Formula; Space group; System; Functional; Remark; E_f [eV]
MgPtRh2; P4/mmm; neutral Mg vacancy, 32-atom simulation cell, with respect to the elemental phases; PET-OMAD-S (machine-learned potential); -; 3.08
Nb2VO6; P42/mnm; neutral O vacancy (site 1 of 2), 36-atom cell, from the pure elements; HSE06; "not the ground state; doubtful: it includes the strain energy of another functional's geometry"; 6.10
Al6Ga2Ru; P31m; neutral N interstitial defect, 27-atom simulation cell, with respect to the elemental phases; vdW-DF-cx; doubtful: it includes the strain energy of another functional's geometry; -0.75
Al2Cu2Ni; R3m; neutral Cu on the Al site (next to 6 Al and 6 Cu), 35-atom simulation cell, with respect to the elemental phases; PBEsol; -; -0.23
Se4VZr; P21; neutral Zr self-interstitial, 24-atom simulation cell, with respect to the elemental phases; r2SCAN; doubtful: it includes the strain energy of another functional's geometry; -1.92
Cd2MgSeTe2; P3m1; neutral H interstitial defect, 36-atom simulation cell, with respect to the elemental phases; HSE06; doubtful: it includes the strain energy of another functional's geometry; 1.89
Zn2TiO4 (zinc orthotitanate); Fd-3m; neutral Zn vacancy, 28-atom simulation cell, with respect to the elemental phases; PBEsol; -; 5.32
Y3Ir7B2; C2/m; neutral B vacancy, 36-atom cell, from the pure elements; PBEsol; -; 1.70
CuGa5Te8; C2; neutral Ga vacancy (site 3 of 4), 42-atom simulation cell, with respect to the elemental phases; HSE06; doubtful: it includes the strain energy of another functional's geometry; 2.85
GdOs2; P63/mmc; neutral Gd vacancy, 36-atom cell, Gd-rich; r2SCAN; -; 3.56
USeTe; Pnma; neutral U vacancy, 24-atom cell, from the pure elements; LDA; doubtful: it includes the strain energy of another functional's geometry; 2.05
AlGa3N4; Fmm2; neutral N vacancy (site 1 of 4), 32-atom simulation cell, with respect to the elemental phases; r2SCAN; -; 4.64
Mg2ZrPt3; P-3m1; neutral Zr-on-Pt antisite (next to 4 Mg and 4 Zr), 36-atom cell, from the pure elements; PBEsol; -; 2.52
Al3SnV12; Pmmm; neutral Al vacancy (site 1 of 2), 32-atom simulation cell, with respect to the elemental phases; PET-OMat-S (machine-learned potential); -; 3.14
MgS4Se2Zn5; Cm; neutral Se on the Zn site (site 5 of 5), 24-atom simulation cell, with respect to the elemental phases; BEEF-vdW; doubtful: it includes the strain energy of another functional's geometry; 3.99
Au3Ca3Mg2; P63/mcm; neutral Au vacancy, 32-atom simulation cell, with respect to the elemental phases; r2SCAN; -; 1.73
PtSnTa6; Pm-3; neutral Pt on the Sn site, 32-atom simulation cell, with respect to the elemental phases; vdW-DF-cx; doubtful: it includes the strain energy of another functional's geometry; -1.92
LaRu3Ta2; P4/mmm; neutral Ru self-interstitial, 24-atom simulation cell, with respect to the elemental phases; MS-PBEl; doubtful: it includes the strain energy of another functional's geometry; 3.93
rock-salt SrS; Fm-3m; neutral Sr interstitial, 32-atom cell, S-rich; MS0; doubtful: it includes the strain energy of another functional's geometry; 10.02
Cu2CdGeSe4 (copper cadmium germanium selenide); Pc; neutral Ge on the Cd site, 32-atom simulation cell, with respect to the elemental phases; PET-OMAD-S (machine-learned potential); -; 1.32
As3SeTe4Y8; R-3m; neutral Te vacancy (site 2 of 2), 32-atom simulation cell, with respect to the elemental phases; HSE06; doubtful: it includes the strain energy of another functional's geometry; 3.87
Al4AsPSb2; R3m; neutral Sb on the P site, 32-atom simulation cell, with respect to the elemental phases; r2SCAN; -; 0.76
TaTe3; P21/m; neutral Ta vacancy (site 1 of 2), 32-atom supercell, Ta-rich conditions; r2SCAN+D3(BJ)-ATM; doubtful: it includes the strain energy of another functional's geometry; 2.63
GaMg14Sn; Amm2; neutral Mg vacancy (site 7 of 7), 32-atom simulation cell, with respect to the elemental phases; PBEsol; -; 0.72